clean AlAs(001)-c(4×4)β, reaction H2(g) → H* + H* (dissociative adsorption) at the two atoms of one dimer (bare As and bare As), the dimer is the middle one of its block, 1.28 nm² cell | r2SCAN+rVV10 | distance between H and As at the transition state, the shorter of two bonds the reaction forms 1.62 Å | distance between H and As at the transition state, the longer of two bonds the reaction forms 1.77 Å | d(H–H) at the TS (bond cleaved) 1.37 Å | lower-bound estimate of the transition structure's imaginary frequency 1197 cm⁻¹